First-principles data

Task: estimate the DFT-PBEsol result for (0001) cleavage through a layer of interstitial H in Co (cobalt metal) (P63/mmc, No. 194) (hydrogen sheet concentration 19.12/nm², equivalent to 1 in each primitive planar cell, neutral supercell, split at an interlayer distance of 1.98 Å).
Answer: largest local moment μ_max for a cleavage gap opened by 0.25 Å without relaxation 1.64 μ_B, largest local moment μ_max for a cleavage gap opened by 0.45 Å without relaxation 1.64 μ_B, largest local moment μ_max for a cleavage gap opened by 0.65 Å without relaxation 1.66 μ_B, largest local moment μ_max for a cleavage gap opened by 0.9 Å without relaxation 1.70 μ_B, largest local moment μ_max for a cleavage gap opened by 1.4 Å without relaxation 1.74 μ_B and largest local moment μ_max for a cleavage gap opened by 2.2 Å without relaxation 1.76 μ_B